DFT results

amorphous InGaZnO$_4$ with a low mass density of 5.24 g cm⁻³, In atom (bonded to 6 O; 3.63 Å from the defect) at an O vacancy holding two H (charge 0; as two H on metals; the missing O was bonded to 1 In, 1 Ga and 1 Zn; nearest metals Ga at 1.7 Å, Zn at 2.0 Å, In at 2.6 Å, Zn at 3.0 Å and In at 3.6 Å) | HSE06 on r2SCAN geometries (remark: such values missed their lab check, which had only other elements; a learned potential made the glass; includes a lasting rearrangement of the glass) | quadrupole coupling C_Q of ¹¹⁵In: 204 MHz
amorphous InZnO_x (In/Zn = 5/1), In atom (bonded to 5 O; to 6 O without the defect; 2.54 Å from the defect) at an O vacancy (charge +2; the missing O was bonded to 2 In and 1 Zn; nearest metals Zn at 2.3 Å, In at 2.5 Å, In at 2.9 Å, Zn at 3.2 Å and In at 3.2 Å) | HSE06 on r2SCAN geometries (remark: such values missed their lab check, which had only other elements; a learned potential made the glass; the sign means little, as η is near 1) | quadrupole coupling C_Q of ¹¹⁵In: -246 MHz
amorphous InGaO_x (In/Ga = 3/1), In atom (bonded to 6 O; to 5 O without the defect; 3.23 Å from the defect) at interstitial H (charge -1; as a hydroxyl; nearest metals In at 2.5 Å, In at 2.5 Å, In at 2.6 Å, In at 2.8 Å and In at 3.2 Å) | HSE06 on r2SCAN geometries (remark: such values missed their lab check, which had only other elements; a learned potential made the glass; metals trap two of the electrons, and in HSE06 such forms are almost never as stable as charge +1; includes a lasting rearrangement of the glass) | quadrupole coupling C_Q of ¹¹⁵In: -163 MHz
amorphous In-Ga-Zn-O (In:Ga:Zn = 4:1:1), In atom (bonded to 4 O at 2.05 to 2.11 Å), sample 7, generated by quenching, no defect introduced | LAK on r2SCAN geometries (remark: such values missed their lab check, which had only other elements; a learned potential made the glass) | quadrupole coupling C_Q of ¹¹⁵In: -215 MHz
amorphous In-Ga-Zn oxide (In:Ga:Zn = 1:2:1), In atom (bonded to 5 O; 3.80 Å from the defect) at an O vacancy (charge +2; the missing O was bonded to 1 In, 2 Ga and 1 Zn; nearest metals In at 2.2 Å, Ga at 2.3 Å, Ga at 2.3 Å, Zn at 2.4 Å and Ga at 3.2 Å) | r²SCAN (remark: such values missed their lab check, which had only other elements; a learned potential made the glass; includes a lasting rearrangement of the glass) | quadrupole coupling C_Q of ¹¹⁵In: -97 MHz | field-gradient asymmetry η: 0.83
amorphous In$_2$O$_3$, In atom (with a share of the trapped electrons; neighbours O at 2.09, 2.14, 2.14 and 2.28 Å; nearest metal In at 3.08 Å; 1.81 Å from the defect) at an O vacancy with one H 3.8 Å away (charge -1; as H on metal; the missing O was bonded to 3 In; the metals nearest to the vacant site are In at 1.8 Å, In at 1.9 Å, In at 2.2 Å, In at 3.5 Å and In at 3.5 Å) | LAK on r2SCAN geometries (remark: such values missed their lab check, which had only other elements; a learned potential made the glass; it may ionize in a larger cell; metals trap two of the electrons, and in HSE06 such forms are almost never as stable as charge +1) | quadrupole coupling C_Q of ¹¹⁵In: -212 MHz | field-gradient asymmetry η: 0.81
amorphous InGaO_x (In/Ga = 1/1), In atom (bonded to 5 O at 2.04 to 2.42 Å), sample 5, generated by quenching, no defect introduced | r2SCAN with semicore states (remark: such values missed their lab check, which had only other elements; a learned potential made the glass) | quadrupole coupling C_Q of ¹¹⁵In: -378 MHz
amorphous In-Ga-Zn oxide (In:Ga:Zn = 3:1:1), In atom (bonded to 5 O; 3.06 Å from the defect) at interstitial H (charge -1; as H on metal; nearest metals Zn at 1.6 Å, Ga at 1.8 Å, In at 3.1 Å, In at 3.3 Å and In at 3.3 Å) | r²SCAN (remark: such values missed their lab check, which had only other elements; a learned potential made the glass; usually not the lowest form at this charge) | quadrupole coupling C_Q of ¹¹⁵In: 232 MHz | field-gradient asymmetry η: 0.69
amorphous InZnO_x (In/Zn = 2/1), In atom (bonded to 5 O; to 4 O without the defect; 3.17 Å from the defect) at an O vacancy (charge +2; the missing O was bonded to 2 In and 1 Zn; nearest metals In at 2.1 Å, Zn at 2.4 Å, In at 3.0 Å, Zn at 3.0 Å and In at 3.2 Å) | r²SCAN (remark: such values missed their lab check, which had only other elements; a learned potential made the glass; includes a lasting rearrangement of the glass) | quadrupole coupling C_Q of ¹¹⁵In: -281 MHz | field-gradient asymmetry η: 0.82
amorphous In-Zn oxide (In:Zn = 1:2), In atom (bonded to 5 O and 1 H; to 5 O without the defect; 1.94 Å from the defect) at an O vacancy holding one H (charge +1; as H on metal; the missing O was bonded to 2 In and 2 Zn; nearest metals Zn at 1.9 Å, In at 2.0 Å, Zn at 2.3 Å, In at 2.4 Å and Zn at 3.3 Å) | LAK on r2SCAN geometries (remark: such values missed their lab check, which had only other elements; a learned potential made the glass) | quadrupole coupling C_Q of ¹¹⁵In: 236 MHz
amorphous In-Ga-Zn-O (In:Ga:Zn = 3:1:2), In atom (bonded to 6 O; 3.50 Å from the defect) at interstitial H (charge -1; as a hydroxyl; nearest metals Ga at 2.4 Å, Ga at 2.5 Å, In at 2.6 Å, In at 2.7 Å and Zn at 3.2 Å) | HSE06 on r2SCAN geometries (remark: such values missed their lab check, which had only other elements; a learned potential made the glass; it may ionize in a larger cell; metals trap two of the electrons, and in HSE06 such forms are almost never as stable as charge +1) | quadrupole coupling C_Q of ¹¹⁵In: -302 MHz
amorphous In-Ga-Zn-O (In:Ga:Zn = 10:1:1), In atom (bonded to 6 O at 2.06 to 2.51 Å), sample 6, generated by quenching, no defect introduced | r2SCAN with semicore states (remark: such values missed their lab check, which had only other elements; a learned potential made the glass) | quadrupole coupling C_Q of ¹¹⁵In: -364 MHz
amorphous In-Ga-Zn-O (In:Ga:Zn = 2:1:3), In atom (bonded to 5 O at 2.09 to 2.32 Å), sample 3, generated by quenching, no defect introduced | r2SCAN with semicore states (remark: such values missed their lab check, which had only other elements; a learned potential made the glass) | quadrupole coupling C_Q of ¹¹⁵In: -184 MHz
amorphous In-Ga-Zn-O (In:Ga:Zn = 2:3:1), In atom (bonded to 5 O; 3.39 Å from the defect) at interstitial H (charge +1; as a hydroxyl; nearest metals Ga at 2.4 Å, Ga at 2.5 Å, In at 2.7 Å, Ga at 2.9 Å and Ga at 3.0 Å) | r²SCAN (remark: such values missed their lab check, which had only other elements; a learned potential made the glass) | quadrupole coupling C_Q of ¹¹⁵In: -48 MHz | field-gradient asymmetry η: 0.55
amorphous In-Zn oxide (In:Zn = 1:5), In atom (bonded to 5 O and 1 H; to 6 O without the defect; 2.08 Å from the defect) at an O vacancy holding one H (charge -1; as H on metal; the missing O was bonded to 2 In and 2 Zn; nearest metals Zn at 1.8 Å, In at 2.3 Å, In at 2.4 Å, Zn at 2.7 Å and Zn at 3.6 Å) | r²SCAN (remark: such values missed their lab check, which had only other elements; a learned potential made the glass; it may ionize in a larger cell; metals trap two of the electrons, and in HSE06 such forms are almost never as stable as charge +1) | quadrupole coupling C_Q of ¹¹⁵In: -334 MHz | field-gradient asymmetry η: 0.24
amorphous In-Ga-Zn-O (In:Ga:Zn = 3:2:1), In atom (bonded to 6 O at 2.04 to 2.44 Å), sample 7, generated by quenching, no defect introduced | r2SCAN with semicore states (remark: such values missed their lab check, which had only other elements; a learned potential made the glass) | quadrupole coupling C_Q of ¹¹⁵In: -335 MHz